First-principles data

rhombohedral BaAs₂B₂O₇ (R32)
functional: AM05
mh* (harmonic average over directions): 1.323 m0

hexagonal Co₄PtNi (P6/mmm), at 9 GPa
functional: PET-OMat-S (machine-learned potential)
frequency of the lowest Γ-point optical mode (negative values denote imaginary frequencies): 87.53 cm^-1

tetragonal BeZn₂HgTe₄ (P-42m)
functional: r2SCAN
remark: without LO-TO splitting
maximum zone-center phonon frequency (no LO-TO splitting): 403 cm^-1

rhombohedral GaAl₆P₄As₃ (R3m), (11-20)-plane biaxial strain: -2%
functional: PBEsol
ΔE vs. the undeformed cell: 8.835 meV per atom
mean in-plane stress σ∥ (positive = tensile): -3.338 GPa

orthorhombic WInO₄ (Cmmm), (001) plane strained biaxially by +3%, remaining dimensions unchanged
functional: HSE06
computed VBM–CBM gap: 0.00 eV

rhombohedral B₁₂SiC (R3m)
functional: vdW-DF-C09
DOS within ~0.4 eV of EF: 0.208 states/eV per atom

hexagonal Cr₂AlB (P6₃/mmc), -1.6% [11-20] uniaxial strain
functional: PBEsol
remark: without LO-TO splitting
maximum zone-center phonon frequency (no LO-TO splitting): 736 cm^-1

trigonal CsGaAsH (P3m1)
functional: PBEsol
remark: doubtful
low-frequency dielectric constant: 12.6

rhombohedral ScInAl₂N₄ (R3m), (0001)-plane biaxial strain: +0.5%
functional: r2SCAN
ΔE vs. the undeformed cell: 0.786 meV per atom
mean in-plane stress σ∥ (positive = tensile): 2.759 GPa

RbHI2 (I4/mcm)
functional: PBEsol
bulk modulus B: 10 GPa

trigonal BaMnWO₆ (P312), +2% [11-20] uniaxial strain
functional: WC
maximum local spin moment: 2.650 μ_B

cubic rubidium hexafluorotantalate(V) (Fm-3m)
functional: PBEsol
low-frequency dielectric constant: 3.6